## SnGe$_{2}$Te$_{3}$ (space group P-3m1), +2% biaxial strain in the (0001) plane
DFT-PBEsol results
strain normal to the (0001) plane: -1.729 %

## GeGa$_{2}$Te$_{4}$ (space group R3m), +0.8% biaxial strain in the (0001) plane
rev-vdW-DF2 results
strain normal to the (0001) plane: -0.846 %

## ZnTe (space group P6$_{4}$22), +2.25% biaxial strain in the (0001) plane
DFT-PBEsol results
strain normal to the (0001) plane: -1.925 %

## PbCdTe$_{2}$ (space group R-3m), -0.75% biaxial strain in the (0001) plane
DFT-PBEsol results
strain normal to the (0001) plane: 0.898 %

## Ga2TeSe (space group P3m1), -0.8% biaxial strain in the (0001) plane
PBE+D3(BJ) results
strain normal to the (0001) plane: 0.554 %

## HfZrNbN$_{3}$ (space group P-3m1), -3% biaxial strain in the (0001) plane
DFT-PBEsol results
strain normal to the (0001) plane: 3.022 %

## rhombohedral BiFeO$_{3}$ (space group R3c), +0.75% biaxial strain in the (0001) plane
DFT-PBEsol results
strain normal to the (0001) plane: -0.635 %

## In3AlO6 (space group R3), +0.8% biaxial strain in the (0001) plane
DFT-PBEsol results
strain normal to the (0001) plane: -0.731 %

## Li$_{6}$CdZn (space group R-3m), -1.2% biaxial strain in the (0001) plane
DFT-PBEsol results
strain normal to the (0001) plane: 0.807 %

## ZrSnPtSe$_{6}$ (space group R3), +1.6% biaxial strain in the (0001) plane
rev-vdW-DF2 results
strain normal to the (0001) plane: -1.990 %

## MnNiAs$_{2}$ (space group P-3m1), -3.6% biaxial strain in the (0001) plane
DFT-PBE results
remark: not the ground state
strain normal to the (0001) plane: 3.983 %

## PbSnI$_{4}$ (space group R-3m), +1.5% biaxial strain in the (0001) plane
rev-vdW-DF2 results
strain normal to the (0001) plane: -1.406 %

## Li$_{2}$CdZnP$_{2}$ (space group R3m), +2% biaxial strain in the (0001) plane
DFT-PBEsol results
strain normal to the (0001) plane: -0.916 %

## Hf$_{3}$TiNb$_{2}$N$_{6}$ (space group P-3m1), +1.5% biaxial strain in the (0001) plane
DFT-r2SCAN results
strain normal to the (0001) plane: -1.329 %

## Ge$_{2}$SbInTe$_{5}$ (space group P3m1), +2.4% biaxial strain in the (0001) plane
r2SCAN+rVV10 results
strain normal to the (0001) plane: -3.086 %

## La$_{4}$Y$_{2}$O$_{9}$ (space group R3), +1% biaxial strain in the (0001) plane
DFT-PBEsol results
strain normal to the (0001) plane: -1.227 %

## GaAl$_{6}$As$_{5}$Sb$_{2}$ (space group R3m), +0.8% biaxial strain in the (0001) plane
DFT-PBEsol results
strain normal to the (0001) plane: -0.423 %

## In$_{4}$PAsSb$_{2}$ (space group P3m1), -2.25% biaxial strain in the (0001) plane
DFT-r2SCAN results
strain normal to the (0001) plane: 1.211 %

## Hf$_{2}$TiNbN$_{4}$ (space group R3m), +1% biaxial strain in the (0001) plane
DFT-PBEsol results
strain normal to the (0001) plane: -0.943 %

## Ca2AsCl (space group P3m1), -1.5% biaxial strain in the (0001) plane
DFT-PBEsol results
strain normal to the (0001) plane: 1.032 %

## nickeline (NiAs) (space group P63/mmc), -1.6% biaxial strain in the (0001) plane
DFT-PBE results
strain normal to the (0001) plane: 1.559 %

## Sn$_{3}$SSe$_{5}$ (space group P3m1), -1% biaxial strain in the (0001) plane
PBE+D3(BJ) results
strain normal to the (0001) plane: 1.072 %

## InGa$_{3}$Te$_{4}$ (space group P3m1), -0.8% biaxial strain in the (0001) plane
PBE+D3(BJ) results
strain normal to the (0001) plane: 0.564 %

## MgNiFe4O8 (space group R3m), -0.8% biaxial strain in the (0001) plane
DFT-r2SCAN results
remark: not the ground state
strain normal to the (0001) plane: 0.737 %